Computed values

Calculations on a C atom (bonded to 2 C and N) of intact adsorbed aniline on bare β-Ga2O3(010) (coverage 0.73 per nm²) with r²SCAN on r²SCAN+rVV10 geometries (remark: the surface is metastable, as it has a lower form) yield a Bader atomic charge q(C) in the electronic ground state of 0.28 e, a q_Bader(C) with the core hole (hole charge included) of -0.87 e and an increase in the adsorbate's Bader electron population with the core hole (an overestimate of the charge transfer) of 0.21. Calculations on a C atom (in C2H6Ga; bonded to 3 H and Ga; one of 2 alike) of reacted GaMe3 (split into C2H6Ga (on O) and CH3O (with O from the slab, with no bond to the surface)) on bare Cu2O(111) (coverage 0.81 per nm²) with r²SCAN ΔSCF on r²SCAN+rVV10 geometries (remark: not checked against measurements; another termination may be more stable; the surface is metastable, as it has a lower form; includes a rearrangement of the slab; other products may be lower) yield a C 1s core-level shift relative to C bonded to 3 H and Ga in gas-phase GaMe3 of -0.87 eV, a ΔEIS(C 1s) vs. C bonded to 3 H and Ga in gaseous GaMe3 of 0.55 eV and a relaxation part of the C 1s core-level binding-energy shift relative to C with 3 H and Ga neighbors in isolated gas-phase GaMe3 of -1.42 eV. With ωB97M-V/SMD//B3LYP-D4, we obtain for the second transition state in the aqueous cleavage of the Si-Si bond of Si(SiH3)(OH)2-SiH3 (a cluster model of silicon) by OH⁻ (4 further explicit waters, etchant at 1 mol/L, associative path; at this point: Si-Si breaks) a Wiberg bond index of the Si–Si bond to the leaving group of 0.39, an IAO charge on the central Si atom of 1.39 e and an IAO charge q(Si) of the leaving atom of -0.14 e. Calculations on an H atom (neighbours Zn at 1.66 Å (which has 3 O), Zn at 1.81 Å (3 O); nearest O at 2.27 and 2.46 Å) at an O vacancy with one H 2.5 Å away (charge 0; as H on metal; the missing O was bonded to 2 In and 2 Zn; the metals nearest to the vacant site are In at 2.3 Å, Zn at 2.4 Å, Zn at 2.4 Å, In at 2.8 Å and Zn at 2.9 Å) in am-InGaZnO4 with DFT-r2SCAN (remark: a learned potential made the glass; it may ionize in a larger cell; this form is never the stable one in HSE06) yield a spin-up minus spin-down s-electron count in the atomic PAW sphere of 0.006 electrons. With DFT-PBEsol, we obtain for the band of the Si-C stretch of CH bonded to two C and Si (mixed with the motion of the slab's own bonds; one mode per cell) at the reacting site after the step Si-H* + CoCp2 → Si-C5H5* + CoH(C5H5) on (2×1)-reconstructed Si(100) surface with each dimer atom capped by a single H (1.2 nm² per periodic cell) (remark: not checked against measurements; the product may have lower forms; less sure, as it couples to atoms that were held) an infrared band strength per cell for out-of-plane polarisation of 7.8 km/mol. With DFT-r2SCAN, we obtain for Zn at the coincidence interface of Cu(001) with TiN(001) (one solute atom per 0.83 nm², matched at 13:9 surface cells, rotated by 33.7°, TiN strained by 1.5% and 1.5%) (remark: this method missed its lab check; an idealized interface, with no sites tried inside the TiN) an effect of solute on work of separation, per solute atom, Rice-Wang (positive = cohesion-enhancing, negative = embrittling), Cu-side fracture surface carrying the solute of -0.29 eV and a ΔW_sep per unit area, solute staying with the Cu slab on separation of -0.06 J/m2. Calculations on a pair made of La replacing Zr and the H interstitial in zircon-type ZrSiO4 (charge +2, spin 1, about C1 symmetry, nucleus: Si with 4 O at 1.60 to 1.64 Å, 1.64 Å from the atom with the most spin) with DFT-HSE06 (remark: the defect's images may have set the spin's place; the isotropic part lacks core polarization) yield an isotropic HFCC of ²⁹Si of 14.5 MHz and a ²⁹Si anisotropic hyperfine parameter b (with A∥ = a + 2b) of -0.32 MHz. Calculations on an O atom (of a hydroxyl; neighbours Ga at 1.86 Å (which has 5 O), Ga at 1.94 Å (5 O); H at 0.997 Å; 1.0 Å from the defect) at interstitial H (charge +1; as a hydroxyl; nearest metals Ga at 2.3 Å, Ga at 2.3 Å, Ga at 2.5 Å, Ga at 3.3 Å and Ga at 3.3 Å) in amorphous Ga-Zn-O with Ga:Zn = 5:1 with LAK with a full core hole on r²SCAN geometries (remark: such values missed their lab check; a learned potential made the glass) yield an oxygen K-edge absorption threshold shift ΔE relative to the same atom in the absence of the defect of 1.70 eV and a ΔE_centroid (O K-edge XAS, relative to the same atom without the defect) of 1.17 eV. With HSE06 ΔSCF on r²SCAN geometries, we obtain for a pair made of Cd replacing Ga and F replacing N in wurtzite GaN in P63mc, no. 186 (charge -1, atom: F with 2 Ga at 1.88 to 2.03 Å and 1 Cd at 2.24 Å, part of the defect) (remark: such values missed their lab check, which had only other elements) a F 1s core-level binding energy shift relative to substitutional F on the N site in charge state +2 of -2.64 eV. Calculations on a Ga atom (bonded to 4 O; 3.14 Å from the defect) at an O vacancy (charge +2; the missing O was bonded to 3 Ga; nearest metals Ga at 2.1 Å, Ga at 2.5 Å, Ga at 2.8 Å, Ga at 3.1 Å and Ga at 3.2 Å) in amorphous In-Ga-O with In:Ga = 1:5 with HSE06 on r²SCAN geometries (remark: such values missed their lab check; a learned potential made the glass) yield a ⁷¹Ga quadrupolar coupling constant C_Q of -25.9 MHz. Calculations on substitutional F on the O site in amorphous In-Zn-O (In:Zn = 1:3) with DFT-r2SCAN (remark: a learned potential made the glass; not checked against measurements; some sites trap no further electrons; some of its traps are shallow in r2SCAN, and may ionise in a larger cell) yield a standard deviation of the (+1/-1) charge transition level over sites of 0.38 eV. With r²SCAN+rVV10, we obtain for one triplet O2 molecule in MgAl2O4 in non-crystalline form (min.-energy site, 1 cell, d(center–nearest atom) = 2.22 Å in pristine glass, min. contact d(O···O) = 2.44 Å) (remark: not checked against measurements; a learned potential made the glass; the search can miss sites where the gas takes an electron or reacts) a solution energy (relative to the free gas, negative if bound) of 1.31 eV and a ZPE term in the dissolution energy of 0.06 eV. Calculations on an O atom (bonded to 3 Ga; to 2 Ga without the defect; 2.83 Å from the defect) at an O vacancy with one H 3.6 Å away (charge -1; as H on metal; the missing O was bonded to 1 Ga and 3 Zn; the metals nearest to the vacant site are Zn at 1.2 Å, Ga at 1.6 Å, Zn at 2.4 Å, Ga at 3.0 Å and Ga at 3.5 Å) in amorphous indium gallium zinc oxide with an atomic ratio of In:Ga:Zn = 1:3:2 with HSE06 on r²SCAN geometries (remark: such values missed their lab check; a learned potential made the glass; metals trap two of the electrons, and in HSE06 such forms are almost never as stable as charge +1) yield an oxygen-17 quadrupolar coupling C_Q of 4.36 MHz. With HSE06-D3(BJ)//r²SCAN+rVV10, we obtain for a neutral Te atom on Si's site in H-covered Si(111) (1.15 nm² cell) (remark: r2SCAN+rVV10 missed its lab check; includes a rearrangement of the surface) a segregation energy from layer 8 to the first subsurface layer (negative if favourable) of -0.43 eV and a layer-8-to-layer-3 segregation energy, negative if favored of -0.07 eV. With r²SCAN molecular dynamics, we obtain for the recoil ejection of HfBr from the surface of monoclinic HfO2(-111), initially bare, with O replaced by 2 Br at 3.1 per nm² (Hf at z_top − 2.50 Å (z_top = highest atom), HfBr kicked as one unit along the outward normal with its shared ligands, bonded to the surface via 4 Hf-O, 1 Hf-Br and 1 Br-Hf, A = 1.31 nm², T = 0 K, 27.44 eV recoil, single trajectory, fragment = kicked atoms + ligands that went with them − any that came off) a vertical rise of the escaping fragment at 275.31 fs of 6.52 Å. Calculations on the reaction HfF4* → HfF3* + F* on Hf/N-terminated HfN(100) with RPBE//rev-vdW-DF2 (remark: this method puts whole depositions too far uphill) yield an energy of reaction with all species adsorbed separately of 0.20 eV. Calculations on a free-standing wire, 0.94 nm across and running along [100], of orthorhombic RhSi in Pnma, no. 62 (28-atom Rh14Si14 repeat unit) with PBEsol on rescaled r²SCAN geometries (remark: partly reconstructed from the ideal cut) yield a N(EF) of 0.429 states/(eV atom). Calculations on the Ruddlesden-Popper form of Ba4Zr3O10 ((001) film, 0% biaxial strain, Cmce, axes of the ideal Ruddlesden-Popper cell with a ≤ b) with DFT-PBEsol (remark: the same calculation in PBEsol on the r2SCAN+rVV10 structure missed its lab check; its symmetry isn't settled) yield a high-frequency dielectric constant along a of 4.75, a relative permittivity at optical frequencies for E ∥ b of 4.75 and a clamped-ion dielectric constant in the c direction of 4.77. Calculations on one triplet O2 molecule in Si30B8O72 model of borosilicate glass with four B for every 15 Si (at one cell's bottleneck, in a ring of 6 Si, 2 B and 8 O atoms, centred 2.05 Å from the nearest atom of the undisturbed glass, closest contact O to O 2.43 Å) with rev-vdW-DF2 on r²SCAN+rVV10 geometries (remark: not checked against measurements; the glass is a bond-switching model; the search can miss sites where the gas takes an electron or reacts) yield an activation energy for permeation, from the gas phase to the top of the easiest path through the glass of 0.90 eV and an activation energy for diffusion, from the most stable site to the top of the easiest path through the glass of 1.17 eV. With DFT-r2SCAN, we obtain for antipolar orthorhombic (Pbca) HfO2 doped with 6.25 cat.% Sc, charge-compensated by oxygen vacancies on 1.56% of the O sites (+1% biaxial strain relative to the polar phase's (111) plane, lowest-energy orientation for this phase, one Hf30Sc2O63 SQS cell) (remark: not checked against measurements) a relative energy (polar Pca2_1 film = 0) of -4.9 meV per formula unit. With r²SCAN+rVV10, we obtain for antipolar orthorhombic (Pbca) Hf0.5Zr0.5O2 doped with 12.5 cat.% Cr, charge-compensated by oxygen vacancies on 3.12% of the O sites (stress-free, Hf14Zr14Cr4O62 SQS supercell, one configuration) (remark: not checked against measurements) a ΔE relative to the polar Pca2_1 phase of -8.4 meV per formula unit. Calculations on the gas-phase protolysis Rh(EtCp)(chd) + CH3OH → Rh(CH3O)(chd) + EtCpH (EtCpH: 1-ethylcyclopentadiene, chd: 1,3-cyclohexadiene) with ωB97M-V//ωB97X-D3(BJ) (remark: this method missed its lab check on transition metals' reaction enthalpies) yield a 298 K reaction enthalpy of 182.3 kJ/mol, a reaction Gibbs energy ΔrG at 100 °C and 1 bar of 169.7 kJ/mol, a reaction Gibbs energy ΔrG at 200 °C and 1 bar of 166.8 kJ/mol, a reaction Gibbs energy ΔrG at 300 °C and 1 bar of 164.1 kJ/mol and a reaction Gibbs energy ΔrG at 400 °C and 1 bar of 161.4 kJ/mol. Calculations on the intermediate of the Si(OSiH3)(OH)2-OSiH3 + F⁻ reaction (Si–O cleavage, aqueous, SiO2 cluster model) (2 further explicit waters, etchant at 1 mol/L, associative path; at this point: adduct) with ωB97M-V/SMD//B3LYP-D4 yield a Wiberg bond index of the Si–O bond to the leaving group of 0.53, an IAO charge on the central Si atom of 1.90 e, an IAO charge q(O) of the leaving atom of -1.02 e and a bond order (Wiberg) of the new Si–F linkage of 0.46. Calculations on a pair made of Zn replacing Al and an O-site vacancy in α-Al2O3 (q = 0, S = 1/2, approximately C1 symmetry) with PBEsol on HSE06 geometries yield a N↑ − N↓ summed over all Al atoms of 0.38 electrons, a N↑ − N↓ summed over all O atoms of 0.36 electrons and a N↑ − N↓ summed over all Zn atoms of 0.26 electrons. With PBE0-D3(BJ)//ωB97X-D3(BJ), we obtain for the gas-phase dissociative electron attachment e⁻ + Cu(nacnac)(NCMe) → Cu(NCMe) + nacnac⁻ (NCMe: acetonitrile, nacnac: N,N'-dimethyl-2,4-pentanediiminato) (remark: not checked against measurements) a minimum energy thermochemically required for the reaction at 0 K of 2.34 eV. Calculations on the reaction B-N + HBr → B-Br + H-N of one molecule with one B-N bond in sp²-hybridized amorphous BN (minimum over the sampled bonds of this type) with PBE0-D3(BJ) on r²SCAN+rVV10 geometries (remark: the same calculation in r2SCAN+rVV10 missed its lab check on reaction energies; the glass is a bond-switching model) yield a ΔE_rxn (vs. free molecule + empty glass, negative = favourable) of -2.15 eV. Calculations on the RhCl(PF3)2* fragmentation step giving RhCl(PF3)* + PF3* on an Rh(211) slab with optB88-vdW//rev-vdW-DF2 (remark: the same calculation in rev-vdW-DF2 missed its lab check; it probably has a faster way to split; no saddle, as the path falls straight to the products) yield an energy of the highest point on the proposed path relative to the gas-phase reactant of -4.01 eV. Calculations on Zr-site In in amorphous Zr41Si11N48 (site-averaged) with DFT-r2SCAN (remark: a learned potential made the glass) yield a Bader charge of In of 1.40 e, a V_Bader(In) of 14.8 Å^3, a local magnetic moment of In of 0 Bohr magnetons and a nearest-neighbour distance from In of 2.16 Å. With DFT-r2SCAN, we obtain for N on C's site next to interstitial H in C in Fd-3m (net spin 1 μB at charge +1 and 0 μB at charge 0) a mass-weighted atomic displacement between the relaxed +1 and 0 charge states of 0.59 amu^½ Å and a largest shift in atomic position between the relaxed +1 and 0 charge states of 0.12 Å. With rev-vdW-DF2, we obtain for the reaction NiCp2* → Ni(Cp)* + (Cp)* on Ni/Si-terminated NiSi(111) precovered with 5.2 Cl per nm² (slab cell with a surface area of 1.54 nm²) (remark: the layer rearranges into a higher form than its reference, and a lower one may exist; the search may have missed a lower arrangement of the layer; DFT didn't follow the whole path) a stretched Ni-C bond length in the TS geometry (bond breaking) of 2.20 Å, a magnitude of the imaginary vibrational wavenumber at the saddle point, slab kept rigid of 85 cm-1, a q_Bader(ads) at the TS of -0.54 e and a ZPE correction to Ea,fwd of -0.08 eV. Calculations on a SnSSe (S-Sn-Se from the bottom) on ZrS2 bilayer midway between AbC AcB and AbC BaC stacking (stacking written from the bottom layer up, anion sites capitalized, lattice mismatch fully accommodated by strain) with HSE06-D3(BJ) on r²SCAN+rVV10 geometries (remark: not checked against measurements; sensitive to the layer spacing, which this method didn't relax) yield a total energy relative to the AbC AcB stacking of 27.83 meV per unit cell. With RPBE, we obtain for the Sn-decorated Σ13(431)/[-111] STGB in bcc-Mo (areal solute density 0.99 atoms/nm²) (remark: the same calculation in r2SCAN missed its lab check) a min. E_seg, E(most stable segregation site) − E(most stable site in bulk Mo) of -0.75 eV.